Calculated properties

Compound	Symmetry	Case	Functional	Remark	Result
cobalt monoaluminide	Pm3̄m, no. 221	O atoms randomly occupying interstitial sites, c = 6.1/100 per lattice site, FM starting guess, static ions, averaged over current directions	r²SCAN + Kubo-Greenwood on PBEsol geometries	not checked against measurements; some moments ended antiparallel, which may not be the lowest order; the interstitials may not be on their most stable site; another site could change it twofold or more; not fully relaxed; this functional tends to overestimate metals' moments	ρ_0↑ (↑ = spin parallel to the starting moments) 280 μΩ cm; ρ_0↓ (↓ = spin antiparallel to the starting moments) 280 μΩ cm
hexagonal lanthanum(III) oxide	-	Si on the La site adjacent to a native O interstitial (Si_{La}–Oᵢ), charge -1, at a 4-fold site of O, C1 but nearly Cs symmetry, local vibrational mode: the 2nd highest of 5	r²SCAN	its lab check passed, but had no case like this; the structure may be metastable in r2SCAN	²⁸Si→³⁰Si isotope shift of the harmonic frequency for the defect's Si atom -11.9 1/cm
Nb₂O₅ glass	-	reaction Nb-O + HF → Nb-F + H-O of one molecule with one Nb-O bond, attack on Nb bonded to 6 O, cleaving one typical 2 Å bond to O that bridges 2 Nb at 163°	PBE0-D3(BJ) on r²SCAN+rVV10 geometries	barely checked against measurements; a learned potential made the glass; other bonds change too; probably about 0.2 eV too low, to judge by coupled cluster on molecules; the search is unsure in glasses with a metal; the attacked bond doesn't fully break	transition-state energy relative to the gas-phase molecule and pristine glass 0.58 eV
SiH₄ on EtCp-precovered (1.9 nm⁻²) Co/Si-terminated CoSi(100)	-	in-plane cell area 1.56 nm²	rev-vdW-DF2	it may split as it lands	d_min(Si–Co), adsorbate Si to surface Co 2.31 Å; d_min(H–Co), adsorbate H to surface Co 1.51 Å; longest intra-adsorbate Si-H bond length 1.87 Å
bare TiN(100)	-	reaction SiH2(NHtBu)2 → SiH2(NHtBu)* + NHtBu* (dissociative adsorption), 1.16 nm² cell	r²SCAN+rVV10	this method missed its lab check on barriers; a higher saddle may lie on the way; its electronic state is in doubt; the saddle may be that of another motion	energy barrier measured from the adsorbed state 1.29 eV; energy of the transition state above the separated reactants -1.25 eV; energy barrier of the reverse step 0.08 eV; effective energy barrier (largest climb from any state to any later state on the path) 1.29 eV
conversion of surface-bound cyclo[CCH(O)CHCHCH] to cyclo[C(O)CCHCHCH] by O adatoms, with OH* as co-product, on Cu(111)	-	-	r²SCAN+rVV10//rev-vdW-DF2	not checked against measurements	reaction energy E_rxn, non-interacting separate adsorbates -0.96 eV
clean (110)-oriented GaAs surface	-	reaction Ga(C2H5)3(g) → Ga(C2H5)2* + C2H5* (dissociative adsorption; Ga(C2H5)2 goes to the As atom and C2H5 to the Ga atom) at two top atoms that face each other across a trough (bare Ga and bare As), A = 1.35 nm² per surface cell	r²SCAN+rVV10	not checked against measurements	E_ads before reaction (negative = bound) -1.33 eV; E(product) − E(separated reactants) -1.51 eV
hafnon (hafnium orthosilicate)	-	antisite Si on the Hf sublattice adjacent to Ti on the Hf site (Si_{Hf}–Ti_{Hf}), spin-1/2 center with charge +1 and roughly C1 symmetry	DD-PBE0 on HSE06 geometries	-	total net spin on hafnium atoms -0.01 electrons; total net spin on oxygen atoms 1.03 electrons; total net spin on silicon atoms -0.01 electrons; total net spin on titanium atoms 0.00 electrons
reaction Mo(N(CH₃)₂)4* → Mo(CH₃NCH₂)(N(CH₃)₂)3* + H* on Mo(321) precovered with 10.8 NH per nm²	-	in-plane cell area 1.67 nm²	rev-vdW-DF2	this method missed its lab check on clean surfaces' barriers	activation energy (E_a) relative to the adsorbed reactant state 0.84 eV; transition-state energy referenced to the vapor-phase reactant 0.17 eV
vanadium mononitride	P6̄m2, no. 187	interstitial Mo atom (Moᵢ)	RPBE on r²SCAN geometries	not checked against measurements; it pushes an atom of V off its site	E_sol(Mo) vs. bulk Mo 10.03 eV
GaN, layered hexagonal, buckling suppressed by constraint, cation-site dopants Sr (16.7%) and Sn (16.7%)	-	zero pressure, one Ga₃₂Sr₈Sn₈N₄₈ SQS	r²SCAN+rVV10	-	effective coordination of Ga atoms 3.6; mean bond length at Ga sites 1.964 Å; effective coordination of Sr atoms 4.7; mean bond length at Sr sites 2.430 Å; effective coordination of Sn atoms 4.4; mean bond length at Sn sites 2.116 Å
reaction AlCpCl* → AlCl* + (Cp)* on Al/Ru-terminated RuAl(110)	-	-	r²SCAN+rVV10//rev-vdW-DF2	the same calculation in rev-vdW-DF2 missed its lab check; an adsorbate's ring lies on the surface, and has nearly left its metal; the slab's lower magnetic state isn't used	activation energy (E_a) relative to the adsorbed reactant state 0.16 eV
niobium monophosphide	I4₁md, no. 109	freestanding (112) thin film (t = 1.09 nm), 10 atomic layers thick, inequivalent surfaces, Nb-terminated top covered by an ordered nitrogen overlayer at 3.4 atoms nm⁻²	r²SCAN	this method missed its lab check on elements' work functions; magnetic here, unlike the bulk, perhaps spuriously	work function Φ averaged over both faces 4.48 eV
non-crystalline In–Ga–Zn oxide with [In]:[Ga]:[Zn] = 1:1:2	-	O atom (bonded to 1 In, 1 Ga and 1 Zn at 1.82 to 2.10 Å), quenched sample no. 7, free of defects	r²SCAN with semicore states	such values missed their lab check; a learned potential made the glass	¹⁷O C_Q 4.43 MHz
β-trisilicon tetranitride	-	antisite Si on the N sublattice adjacent to Ti on the Si site (Si_{N}–Ti_{Si}), charge +2, Cs symmetry, local vibrational mode: the 2nd highest of 2, mostly of atoms other than the defect's Si, in a phonon gap	r²SCAN	the ground state's spin is unsure; may lie within the host's longitudinal optical band	modal KE fraction (N neighbour, 1.94 Å from defect Si) 0.62; modal KE fraction (N neighbour, 1.67 Å from defect Si) 0.05
HfO2	Pca21	Ta on Hf's site next to Y on Hf's site, charge +1, spin 1/2, about C1 symmetry, nucleus: Hf with 7 O at 2.05 to 2.21 Å, 2.15 Å from the atom with the most spin	DD-PBE0 on HSE06 geometries	the electron may be partly the host's own	∫(ρ↑ − ρ↓) dV over the atom's Voronoi cell -0.017 electrons
rock-salt TaC	Fm-3m	W on Ta's site	r²SCAN	not checked against measurements	slope of the defect formation energy versus biaxial strain in the (001) plane (tensile positive) 53 meV/%; strain derivative of the defect formation energy under uniaxial tension along [100] 23 meV/%
cubic boron monoarsenide	F4̄3m, no. 216	K on the B site (K_{B})	DD-RSH-CAM	not converged with the cell's size; a charge may not be stable	(+1/+2) thermodynamic transition level above the valence band edge 0.03 eV; (+1/+2) thermodynamic transition level below the conduction band edge 1.76 eV
polar Pca2₁ phase of ZrO₂ with 6.25 cat.% Ga and compensating vacancies on 1.56% of O sites	-	film constrained in plane to the (001) net of the polar phase, biaxially strained by 0%, own lowest-energy orientation, alloy modeled by one Zr₃₀Ga₂O₆₃ SQS	r²SCAN+rVV10	not checked against measurements	energy above the polar Pca2_1 film 0.0 meV per formula unit
8-formula-unit perovskite SrZrO₃ cell containing 2 Ta in place of Zr and 1 vacant Sr site	-	most favorable arrangement found, cell and ions relaxed, space group P1, referred to pseudo-cubic axes a ≤ b ≤ c	r²SCAN+rVV10	not checked against measurements	lattice constant a 4.057 Å; cell length b 4.064 Å; lattice constant c 4.077 Å; volume per formula unit 67.23 Å3; avg. ∠M–X–M (X = anion linking MX₆ octahedra) 159.5 deg; maximum lattice angle deviation from 90° 0.2 deg
SiO₂(101) (α-cristobalite, 4.9 single silanols/nm²)	-	reaction Ge-O-H* + InMe3 → Ge-O-InMe2* + CH4 (next cycle's ligand exchange; following O-H* + GeCl4 → O-GeCl3* + HCl and then O-GeCl3* + H2O → O-GeCl2(OH)* + HCl and then O-GeCl2(OH)* + H2O → O-GeCl(OH)2* + HCl and then O-GeCl(OH)2* + H2O → O-Ge(OH)3* + HCl; the grafted Ge is bonded to one O of the surface), in-plane supercell area of 1.63 nm²	HSE06-D3(BJ)//r²SCAN+rVV10 with a CCSD(T) cluster correction	r2SCAN+rVV10 missed its lab check on barriers	reaction barrier with respect to the adsorbed initial state 0.83 eV; ΔE_TS (vs. separated reactants) -0.11 eV; transition-state energy relative to the adsorbed products 1.69 eV; overall ΔE‡ including the desorption step (greatest rise from any state to any that follows it) 0.83 eV
a-In-Zn-O (cation ratio In:Zn = 1:2)	-	O atom (neighbours Zn at 1.92 Å (which has 3 O), Zn at 1.96 Å (4 O), Zn at 2.03 Å (4 O), Zn at 2.06 Å (5 O); 2.75 Å from the defect) at an O vacancy (charge +2; the missing O was bonded to 1 In and 3 Zn; nearest metals In at 2.3 Å, Zn at 2.4 Å, Zn at 2.5 Å, Zn at 2.7 Å and Zn at 3.3 Å), spectrum broadened by 1 eV, photon energies calibrated using the experimental ZnO peak	r²SCAN with half a core hole	not checked against measurements; a learned potential made the glass	X-ray absorption cross-section σ at O K-edge peak 1 of 3 1.07 Mb; X-ray absorption cross-section σ at the 2nd of 3 O K-edge peaks 1.07 Mb; absolute height of the 3rd of 3 oxygen K-edge absorption peaks 0.73 Mb
cubic zinc(II) sulfide	-	Co on the Zn site (Co_{Zn}), using elemental reference phases for the atomic chemical potentials	r²SCAN with HSE06 band edges	not checked against measurements	energy of defect formation with the Fermi level at the gap centre 0.99 eV; q minimizing the formation energy E_f(q) at E_F = E_g/2 above the VBM 0.00 e
hydrogen-terminated diamond (111) surface with one H on each surface C	-	band of the C-H stretch of CH bonded to three C (3 modes per cell) at the reacting site after the step C-H* + SiMe3(NMe2) → C-SiMe3* + HNMe2, in-plane cell area of 0.9 nm²	r²SCAN+rVV10	not checked against measurements; the product may have lower forms	per-cell infrared absorption intensity for light polarized normal to the surface 0.1 km/mol
4H-carborundum	-	As on the Si site adjacent to F on the C site (As_{Si}–F_{C}), 4H crystal, complex on hexagonal (h) silicon and cubic (k) carbon sites, Q = +1, electron spin 1/2, roughly C1 geometry	HSE	-	total net spin on arsenic atoms 0.07 electrons; total net spin on carbon atoms 0.24 electrons; total net spin on fluorine atoms 0.07 electrons; total net spin on silicon atoms 0.63 electrons
OH-terminated β-Ga₂O₃(010) with 5.8 terminal and 5.8 bridging hydroxyls per nm²	-	F atom (bonded to Mo; F-Mo 1.86 Å) of intact adsorbed MoF6, areal coverage of 0.73 per square nanometer	r²SCAN ΔSCF on r²SCAN+rVV10 geometries	its lab check passed, but had no case like this; at best metastable, as a reacted form is lower; a bond of the surface opens; less sure, as electrons probably drifted into a level that the hole pulls down	E_B(F 1s) (adsorbate-free surface E_vac = 0, calibrated to one experimental line) 690.02 eV
8-formula-unit perovskite BaTiO₃ cell containing 1 Ca in place of Ti and 1 vacant O site	-	most favorable arrangement found, cell and ions relaxed, space group P1, referred to pseudo-cubic axes a ≤ b ≤ c	r²SCAN+rVV10	this method missed its lab check; functionals give different space groups; the cell is polar, so this may be a frozen ferroelectric's response	soft-mode frequency ω_s in the a direction 68 1/cm; a-axis soft-mode contribution normalized to the a-axis ionic dielectric constant 0.52; soft-mode fraction of the ionic dielectric constant along b 0.24; fractional soft-mode contribution to ε_ion along c 0.14
ruthenium monosilicide	Pm3̄m, no. 221	freestanding (111) thin film (t = 1.77 nm), conduction along [12̄1] at 300 K, 21 layers of atoms, each face ending in silicon	PBEsol on rescaled r²SCAN geometries	not checked against measurements	ballistic electrical conductance per unit transverse length 11.2 G₀/nm; specific ballistic conductance G_b/A 0.491 ×10¹⁵ S/m²; ballistic conductance per area normalized to the bulk value 1.08; σ/σ_bulk (same constant τ) 0.822
gaseous AlFBr	-	name: bromofluoroaluminium	G0W0@ωB97X-D3(BJ)//ωB97X-D3(BJ)	not checked against measurements	binding energy of the occupied level numbered 1 from the HOMO, degenerate sets counted once 9.2 eV; binding energy of the occupied level numbered 2 from the HOMO, degenerate sets counted once 11.4 eV; binding energy of the occupied level numbered 3 from the HOMO, degenerate sets counted once 13.1 eV; binding energy of the occupied level numbered 4 from the HOMO, degenerate sets counted once 13.7 eV; binding energy of the occupied level numbered 5 from the HOMO, degenerate sets counted once 15.3 eV; binding energy of the occupied level numbered 6 from the HOMO, degenerate sets counted once 16.8 eV
a-Ga-Zn-O (cation ratio Ga:Zn = 2:1)	-	Ga atom (bonded to 4 O; 3.51 Å from the defect) at an O vacancy with two H 3.4 and 5.8 Å away (charge +2; as one H on metal and a hydroxyl; the missing O was bonded to 2 Ga and 1 Zn; the metals nearest to the vacant site are Ga at 1.7 Å, Ga at 2.0 Å, Zn at 2.2 Å, Ga at 3.3 Å and Zn at 3.4 Å)	r²SCAN	such values missed their lab check; a learned potential made the glass; includes a lasting rearrangement of the glass	NQCC C_Q for Ga-71 -22.0 MHz; quadrupolar asymmetry 0.72
(001) slab in vacuum with 6 cation layers cleaved from bulk θ-Al₂O₃ (space group C2/m)	-	2×1 slab with NH₃ adsorbed on both sides, 1 per 34 Å² on each, indexed to a 11.8 × 2.9 × 5.6 Å cell	one-shot HSE06 on r²SCAN+rVV10 orbitals and geometries	not checked against measurements	ΔE_ads per NH₃ vs. the bare slab (exothermic if negative) -1.558 eV
Mo(CO)6 adsorbed on fluorinated anatase TiO2(101), with 5.2 terminal F and 5.2 bridging F per nm²	-	coverage 0.86 per nm², intact	r²SCAN+rVV10	the gap nearly closes, so it's sensitive to the cell and method	smallest interatomic distance between non-bonded adsorbate O and surface Ti atoms 3.67 Å